DFT results

When Th3Si3BH2 (P-62m, hexagonal) is calculated with r2SCAN meta-GGA, the crystal density is 7.80 g/cm^3, the energy above the convex hull of competing phases is 115 meV/atom, the cohesive energy (E_coh) is 5.32 eV atom⁻¹ and the DOS(EF) is 0.34 per eV per atom.
We ran r2SCAN+rVV10 on Nd3LiSiSe4S3 (P6_3, hexagonal) and found that its crystal density is 5.28 g/cm^3 and its energy above the convex hull of competing phases is 1 meV/atom.
We ran r2SCAN meta-GGA on arsenopyrite-type rhodium diphosphide and found that its crystal density is 6.04 g/cm^3, its energy above the convex hull of competing phases is -38 meV/atom and its cohesive energy (E_coh) is 4.81 eV atom⁻¹. When RhP2 (P21/c) is measured, the density is 6.12 g/cm³ (arsenopyrite, 298 K).
We ran r2SCAN meta-GGA on InNbS2 (P-6m2) and found that its crystal density is 5.41 g/cm^3, its energy above the convex hull of competing phases is -25 meV/atom, its cohesive energy (E_coh) is 4.73 eV atom⁻¹ and its DOS(EF) is 0.38 per eV per atom.
We ran r2SCAN meta-GGA on CdSrGe2O6 (C2/m, monoclinic) and found that its crystal density is 5.29 g/cm^3, its energy above the convex hull of competing phases is 132 meV/atom and its cohesive energy (E_coh) is 4.72 eV atom⁻¹.
We ran r2SCAN+rVV10 on NiTa2Se3S2 (Cmcm) and found that its crystal density is 7.09 g/cm^3, its energy above the convex hull of competing phases is 12 meV/atom, its cohesive energy (E_coh) is 5.41 eV atom⁻¹ and its DOS(EF) is 0.19 per eV per atom.
We ran DFT (PBEsol) on Th2SbAs (R-3m, rhombohedral) and found that its crystal density is 9.57 g/cm^3 and its DOS(EF) is 0.54 per eV per atom.
We ran r2SCAN meta-GGA on CeMg2Si2-type Pd2BaAs2 and found that its crystal density is 7.45 g/cm^3, its energy above the convex hull of competing phases is -13 meV/atom, its cohesive energy (E_coh) is 4.05 eV atom⁻¹ and its DOS(EF) is 0.25 per eV per atom.
We ran r2SCAN meta-GGA on thallium bismuth sulfide (TlBiS2) (Fd-3m, cubic) and found that its crystal density is 7.34 g/cm^3 and its cohesive energy (E_coh) is 3.04 eV atom⁻¹.
We ran r2SCAN meta-GGA on chalcopyrite-type LiPN2 and found that its crystal density is 2.95 g/cm^3, its energy above the convex hull of competing phases is -212 meV/atom and its cohesive energy (E_coh) is 4.60 eV atom⁻¹.
When NaYI3 (P6322) is calculated with r2SCAN+rVV10, the crystal density is 4.41 g/cm^3, the energy above the convex hull of competing phases is 80 meV/atom, the cohesive energy (E_coh) is 3.37 eV atom⁻¹ and the DOS(EF) is 0.34 per eV per atom.
We ran r2SCAN+rVV10 on YCaTe2 (R-3m, rhombohedral) and found that its crystal density is 5.30 g/cm^3, its cohesive energy (E_coh) is 4.62 eV atom⁻¹ and its DOS(EF) is 0.416 per eV per atom.